[DFT-PBE] Mn1 Se1 (space group R-3m, #166), (0001) in-plane biaxial strain of -1%: lattice constant a = 3.782 Å, lattice constant c = 9.393 Å, density = 5.733 g/cm³, mean distance to the nearest neighbour = 2.687 Å, shortest distance from Mn to its first shell of neighbours = 2.687 Å, longest distance from Mn to its first shell of neighbours = 2.687 Å [experiment: unstrained Mn1 Se1 (cubic, Fm-3m): density = 5.45 g/cm³ (298 K)]